| crystal | space group | system | method | remark | result |
|---|---|---|---|---|---|
| Hf₂V₂CN₃(010) surface | C2/m | 6.1 Å film | DFT-LDA | doubtful: it includes the strain energy of another functional's geometry | E_surf 3.15 J/m2 |
| HfSSe | - | neutral Se vacancy in a sheet, 36-atom cell, from the pure elements | PET-OMat-S (machine-learned potential) | - | defect formation enthalpy ΔHf 2.68 eV |
| YIn₂AlO₆ | R3 | Ce_Y defect, 25% Ce | DFT (PBEsol) | - | a-axis length 5.442 Å; c-axis length 13.84 Å; average of the 6 shortest interatomic distances from the doping site 2.372 Å; relative variation of the volume per atom 0.557 % |
| BiPTa₂O₄S₄ | Cm | 2D form, 1 layer | PBE+D3(BJ) | - | hole effective mass (harmonic mean over directions) 2.534 m_0 |